Simulation summary

r2SCAN predicts that Sc6FeGa2 (P-62m) has a site-resolved magnetic moment (Fe) of -2.18 μB and a site-resolved magnetic moment (Ga) of -0.06 μB.
r²SCAN+U predicts that RbK2CeCl6 (P21/c) has a DOS effective mass m_d* of the conduction band of 35 m_0, a conduction-band effective DOS at 300 K of 5.2e+21 cm^-3, a splitting between the lowest CB and the next like-spin CB of 0.00 eV, a separation between the spin-up and spin-down conduction band minima of 0.83 eV, a density-of-states mass m_d* for holes of 24 m_0 and a N_v at 300 K of 2.9e+21 cm^-3.
r²SCAN+rVV10 predicts that lead telluride (PbTe) (P63/mmc) has an EFG V_zz (Pb) of 1.84 ×10²¹ V/m², a (V_xx − V_yy)/V_zz at the Pb site of 0.00, an EFG V_zz (Te) of -1.69 ×10²¹ V/m² and a (V_xx − V_yy)/V_zz at the Te site of 0.00.
r²SCAN+U+rVV10 predicts that Ni5(TeO3)4Cl2 (C2/c) has a m_e* of 18.00 m_0.
r²SCAN+rVV10 predicts that RbTlGeS3 (C2/m) has an energy spacing of the two uppermost valence bands of 0.18 eV.
r²SCAN+rVV10 predicts that Rb2SbBr6 (Fm-3m) has a stiffness matrix element C11 of 26.0 GPa, a stiffness matrix element C12 of 14.3 GPa and a stiffness matrix element C44 of 11.4 GPa.
r²SCAN+SOC gives BaAu2SnS4 (I222) a spin-splitting energy ΔE (VB) of 23 meV, a linear-in-k valence-band spin-splitting parameter of 0.30 eV Å, an energy separation of the spin-split conduction bands of 7 meV and a linear spin-splitting coefficient of the conduction band of 0.26 eV Å.
r²SCAN+rVV10 predicts that C20H32O6 (C2) has a formation energy of -0.27 eV atom⁻¹.